When magnesium rhodium germanide (Mg$_{2}$Rh$_{3}$Ge$_{2}$) (space group R$\bar{3}$m) is calculated with PET-MAD-S 1.6 (machine-learned potential), the G$_{VRH}$ is 45.08 GPa, the E$_{Hill}$ is 120.4 GPa, the elastic stiffness constant C$_{11}$ is 224.2 GPa, the elastic stiffness constant C$_{12}$ is 130.7 GPa, the elastic stiffness constant C$_{13}$ is 68.74 GPa and the elastic stiffness constant C$_{33}$ is 155.8 GPa.

When Mn$_{Ni}$ in magnesium nickel phosphide (MgNi$_{2}$P$_{2}$) (space group I4/mmm) (1 out of 10) is calculated with r2SCAN meta-GGA, the a is 3.821 Å, the lattice parameter c is 8.983 Å, the average of the 4 shortest interatomic distances from the doping site is 2.190 Å and the change in average atomic volume is 0.061 %.

We ran r2SCAN+rVV10 on a sheet of TlAu3O6 (space group C2/m) (1 layer) and found that its formation enthalpy is -0.26 eV per atom.

We ran HSE06 hybrid DFT on Rh$_{Ir}$ in Ir$_{2}$CuZn$_{5}$ intermetallic (space group I4/mmm) (1 out of 8) and found that its density of states within about 0.4 eV of the Fermi energy is 0.268 states/eV per atom.

When Mg$_{4}$La$_{2}$PtPd intermetallic (space group Amm2) is calculated with HSE06 hybrid DFT, the density of states within about 0.2 eV of the Fermi energy is 0.444 states/eV per atom.

We ran r2SCAN meta-GGA on Al$_{Fe}$ in MnFe intermetallic (space group P$\bar{6}$m2) (1 out of 18) and found that its energy of substitution is -0.72 eV.

We ran HISS on hafnium titanium indium carbide (Hf$_{2}$Ti$_{4}$In$_{2}$C) (space group I4/mmm) and found that its density of states within about 0.4 eV of the Fermi energy is 0.575 states/eV per atom.

When the (010) surface of PbCdSn2Te4 (space group C2/m) (11.1 Å film) is calculated with HSE06 hybrid DFT, the valence band maximum below the vacuum level is 4.62 eV.